compound & case & theory & remark & result \\
\hline
the reaction BH2N(CH3)2* → N(CH3)2* + BH2* on Mo(321) & - & harmonic transition-state theory on rev-vdW-DF2 & this method missed its lab check on barriers & log10 of the forward rate constant in s⁻¹ (200 °C) 4.6; log10 of the forward rate constant in s⁻¹ (300 °C) 6.2; log10 of the forward rate constant in s⁻¹ (400 °C) 7.4; log10 of the backward rate constant in s⁻¹ (300 °C, per site at unit coverages) -0.5; log10 of the reaction probability per collision from the gas (300 °C) 0.0 \\
reaction Ir(acac)3* → Ir(CH3C(O)CC(CH3)O)(acac)2* + H* on Ir(111) precovered with 7.4 Si per nm² & 1.61 nm² cell, acac: acetylacetonate & harmonic transition-state theory on optB88-vdW//rev-vdW-DF2 & the same calculation in rev-vdW-DF2 missed its lab check on clean surfaces' barriers; may be too fast, as any rise to the separated fragments isn't counted & log10 of the forward rate constant in s⁻¹ (200 °C) 5.5; log10 of the forward rate constant in s⁻¹ (300 °C) 6.9; log10 of the forward rate constant in s⁻¹ (400 °C) 7.9; log10 of the reaction probability per collision from the gas (300 °C) 0.0 \\
the reaction CH3C(C)CHC(C)CH3* → CH3C(C)CHCCH3* + C* on Ru(0001) & - & harmonic transition-state theory on optB88-vdW//rev-vdW-DF2 & the same calculation in rev-vdW-DF2 missed its lab check on barriers & log10 of the forward rate constant in s⁻¹ (200 °C) -3.5; log10 of the forward rate constant in s⁻¹ (300 °C) -0.6; log10 of the forward rate constant in s⁻¹ (400 °C) 1.4; log10 of the backward rate constant in s⁻¹ (300 °C, per site at unit coverages) 3.7 \\
elementary step Mo(NH$_2$)Br$_4$* → MoBr$_4$* + NH$_2$* on the Mo/N termination of β-Mo$_2$N(001) & - & harmonic transition-state theory on RPBE//rev-vdW-DF2 & - & log10 of the forward rate constant in s⁻¹ (200 °C) 3.2; log10 of the forward rate constant in s⁻¹ (300 °C) 4.9; log10 of the forward rate constant in s⁻¹ (400 °C) 6.1; log10 of the backward rate constant in s⁻¹ (300 °C, per site at unit coverages) 2.5 \\
C$_2$H$_4$(ads) → 2 CH$_2$(ads) on TaSi$_2$(10-12) with Si termination & - & harmonic transition-state theory on RPBE//rev-vdW-DF2 & the surface itself rearranges & log10 of the forward rate constant in s⁻¹ (200 °C) 1.8; log10 of the forward rate constant in s⁻¹ (300 °C) 3.8; log10 of the forward rate constant in s⁻¹ (400 °C) 5.3; log10 of the backward rate constant in s⁻¹ (300 °C, per site at unit coverages) 2.8; log10 of the reaction probability per collision from the gas (300 °C) -10.6 \\
CH$_3$NH* → CH$_3$* + NH* on the Si-terminated (10-11) surface of hexagonal MoSi$_2$ & - & harmonic transition-state theory on rev-vdW-DF2 & this method missed its lab check on barriers & log10 of the forward rate constant in s⁻¹ (200 °C) -9.6; log10 of the forward rate constant in s⁻¹ (300 °C) -5.5; log10 of the forward rate constant in s⁻¹ (400 °C) -2.6; log10 of the backward rate constant in s⁻¹ (300 °C, per site at unit coverages) -9.7 \\
reaction Co(CH$_2$CHCH$_2$)* → Co* + CH$_2$CHCH$_2$* on Al/Co-terminated CoAl(110) & - & harmonic transition-state theory on rev-vdW-DF2 & this method missed its lab check on barriers; the program warned about an electronic state; the saddle has no imaginary mode on a rigid slab & log10 of the forward rate constant in s⁻¹ (200 °C) 5.4; log10 of the forward rate constant in s⁻¹ (300 °C) 6.5; log10 of the forward rate constant in s⁻¹ (400 °C) 7.3; log10 of the backward rate constant in s⁻¹ (300 °C, per site at unit coverages) 6.5 \\
the reaction H2O* + I* → HI* + OH* on Si-terminated NiSi2(111) & - & harmonic transition-state theory on r2SCAN+rVV10//rev-vdW-DF2 & the same calculation in rev-vdW-DF2 missed its lab check on barriers; a lower minimum lies just before the saddle; no saddle was found on the path & log10 of the forward rate constant in s⁻¹ (200 °C, per site at unit coverages) 11.4; log10 of the forward rate constant in s⁻¹ (300 °C, per site at unit coverages) 11.7; log10 of the forward rate constant in s⁻¹ (400 °C, per site at unit coverages) 11.9 \\
the reaction TiBr* + H* → Ti* + HBr* on N/Ti-terminated TiN(100) & - & harmonic transition-state theory on r2SCAN+rVV10//rev-vdW-DF2 & the same calculation in rev-vdW-DF2 missed its lab check on barriers; freeing the products takes more than this barrier; no saddle, and the path may rise further; a reactant or product has no intact minimum & log10 of the forward rate constant in s⁻¹ (200 °C, per site at unit coverages) -15.5; log10 of the forward rate constant in s⁻¹ (300 °C, per site at unit coverages) -10.6; log10 of the forward rate constant in s⁻¹ (400 °C, per site at unit coverages) -7.2 \\
the reaction H2O* + Cl* → HCl* + OH* on Rh(111) & - & harmonic transition-state theory on RPBE//rev-vdW-DF2 & only an estimate, as no saddle converged & log10 of the forward rate constant in s⁻¹ (200 °C, per site at unit coverages) -1.4; log10 of the forward rate constant in s⁻¹ (300 °C, per site at unit coverages) 1.3; log10 of the forward rate constant in s⁻¹ (400 °C, per site at unit coverages) 3.2; log10 of the backward rate constant in s⁻¹ (300 °C, per site at unit coverages) 13.1 \\
reaction Ti(N(CH3)2)3(Cp)* → Ti(N(CH3)2)2(Cp)* + N(CH3)2* on Al-terminated γ-TiAl(110) & - & harmonic transition-state theory on rev-vdW-DF2 & this method missed its lab check on barriers & log10 of the forward rate constant in s⁻¹ (200 °C) 3.8; log10 of the forward rate constant in s⁻¹ (300 °C) 5.1; log10 of the forward rate constant in s⁻¹ (400 °C) 6.0; log10 of the backward rate constant in s⁻¹ (300 °C, per site at unit coverages) -7.3; log10 of the reaction probability per collision from the gas (300 °C) -6.7 \\
Al–ligand bond cleavage in Al(N(CH$_3$)$_2$)2* yielding Al(N(CH$_3$)$_2$)* and N(CH$_3$)$_2$* on the Al/Ni-terminated NiAl(110) slab & - & harmonic transition-state theory on optB88-vdW//rev-vdW-DF2 & the same calculation in rev-vdW-DF2 missed its lab check on barriers & log10 of the forward rate constant in s⁻¹ (200 °C) 2.3; log10 of the forward rate constant in s⁻¹ (300 °C) 4.3; log10 of the forward rate constant in s⁻¹ (400 °C) 5.7; log10 of the backward rate constant in s⁻¹ (300 °C, per site at unit coverages) 9.9 \\
the reaction cyclo[CH(Si)CHCHCHCH]* → (Cp)* + Si* on Si/Ti-terminated C54-TiSi2(131) (axes a < b < c) & - & harmonic transition-state theory on optB88-vdW//rev-vdW-DF2 & the same calculation in rev-vdW-DF2 missed its lab check on barriers; the saddle is mainly another motion than the bond's breaking & log10 of the forward rate constant in s⁻¹ (200 °C) 10.9; log10 of the forward rate constant in s⁻¹ (300 °C) 11.1; log10 of the forward rate constant in s⁻¹ (400 °C) 11.2; log10 of the backward rate constant in s⁻¹ (300 °C, per site at unit coverages) 2.1 \\
surface reaction C$_2$H$_4$_ads → CH$_2$CH_ads + H_ads on single-crystal Cu(111) & - & harmonic transition-state theory on r2SCAN+rVV10//rev-vdW-DF2 & the same calculation in rev-vdW-DF2 missed its lab check on barriers & log10 of the forward rate constant in s⁻¹ (200 °C) 0.4; log10 of the forward rate constant in s⁻¹ (300 °C) 2.5; log10 of the forward rate constant in s⁻¹ (400 °C) 4.1; log10 of the backward rate constant in s⁻¹ (300 °C, per site at unit coverages) 6.3; log10 of the reaction probability per collision from the gas (300 °C) -7.7 \\
reaction CH3O* → HCHO* + H* on Si-terminated ZrSi2(021) (axes c < a < b) & - & harmonic transition-state theory on optB88-vdW//rev-vdW-DF2 & the same calculation in rev-vdW-DF2 missed its lab check on barriers & log10 of the forward rate constant in s⁻¹ (200 °C) -4.3; log10 of the forward rate constant in s⁻¹ (300 °C) -1.4; log10 of the forward rate constant in s⁻¹ (400 °C) 0.6; log10 of the backward rate constant in s⁻¹ (300 °C, per site at unit coverages) 1.8 \\
surface reaction CHNH$_2$_ads → CNH$_2$_ads + H_ads on single-crystal Co(0001) & - & harmonic transition-state theory on rev-vdW-DF2 & this method missed its lab check on barriers; the program warned about an electronic state & log10 of the forward rate constant in s⁻¹ (200 °C) 13.0; log10 of the forward rate constant in s⁻¹ (300 °C) 13.1; log10 of the forward rate constant in s⁻¹ (400 °C) 13.1; log10 of the backward rate constant in s⁻¹ (300 °C, per site at unit coverages) 6.0 \\
the reaction IrCp(CO)2* → IrCp(CO)* + CO* on Al/Ir-terminated IrAl(110) & - & harmonic transition-state theory on optB88-vdW//rev-vdW-DF2 & the same calculation in rev-vdW-DF2 missed its lab check on barriers & log10 of the forward rate constant in s⁻¹ (200 °C) 10.3; log10 of the forward rate constant in s⁻¹ (300 °C) 10.7; log10 of the forward rate constant in s⁻¹ (400 °C) 11.0; log10 of the backward rate constant in s⁻¹ (300 °C, per site at unit coverages) 4.1; log10 of the reaction probability per collision from the gas (300 °C) 0.0 \\
reaction WO(Cp)* → WO* + (Cp)* on W(110) & - & harmonic transition-state theory on RPBE//rev-vdW-DF2 & - & log10 of the forward rate constant in s⁻¹ (200 °C) -3.3; log10 of the forward rate constant in s⁻¹ (300 °C) -0.6; log10 of the forward rate constant in s⁻¹ (400 °C) 1.3; log10 of the backward rate constant in s⁻¹ (300 °C, per site at unit coverages) 6.0 \\
the reaction AlH(CH3)2F* → AlH(CH3)F* + CH3* on Al-terminated Al3Ti(110) & - & harmonic transition-state theory on optB88-vdW//rev-vdW-DF2 & the same calculation in rev-vdW-DF2 missed its lab check on barriers & log10 of the forward rate constant in s⁻¹ (200 °C) 7.3; log10 of the forward rate constant in s⁻¹ (300 °C) 8.0; log10 of the forward rate constant in s⁻¹ (400 °C) 8.4; log10 of the backward rate constant in s⁻¹ (300 °C, per site at unit coverages) 8.4 \\
dissociation of adsorbed Al(CH$_3$)$_2$Cl$_2$ into Al(CH$_3$)$_2$Cl* and Cl* on Al-terminated RuAl(100) & - & harmonic transition-state theory on RPBE//rev-vdW-DF2 & - & log10 of the forward rate constant in s⁻¹ (200 °C) 13.0; log10 of the forward rate constant in s⁻¹ (300 °C) 13.1; log10 of the forward rate constant in s⁻¹ (400 °C) 13.1; log10 of the backward rate constant in s⁻¹ (300 °C, per site at unit coverages) 8.3 \\